r2SCAN meta-GGA predicts that ZnPtIrTi (space group I-4m2, #119) has a V_zz(Ir) of 10.7 ×10²¹ V/m² and an EFG asymmetry parameter η at the Ir site of 0.00.
r²SCAN+SOC predicts that TiCoCu (space group Cmcm) has a magnetocrystalline anisotropy coefficient of 0.017 MJ/m³ and a magneto-crystalline anisotropy energy E_MCA of 0.0040 meV per magnetic atom.
HSE06+SOC gives Bi2Pb2Se5 (space group P-3m1, #164) a thermoelectric power of the undoped crystal at 600 K of -8 uV/K and a thermoelectric power of the undoped crystal at 900 K of 38 uV/K.
r²SCAN+rVV10 gives CuN2O6 (space group P-1, #2) a vibrational contribution to the free energy at 600 K of 6 meV/atom.